Computed values

crystal & space group & theory & result \\
\hline
In2Bi & P63/mmc & DFT-LDA & E$_{form}$ 0.01 eV per atom \\
Hf4N3 & C2/m & r2SCAN meta-GGA & average surface energy γ$_{avg}$ of the Wulff particle 1.78 J/m^2; proportion of the equilibrium particle surface occupied by the dominant facet type 60.8 %; flatness of the equilibrium crystal shape 1.02; equilibrium crystal shape (ECS) elongation 1.01; sphericity Ψ of the equilibrium particle shape 0.84; formation energy of a 5 nm nanoparticle -1.445 eV per atom \\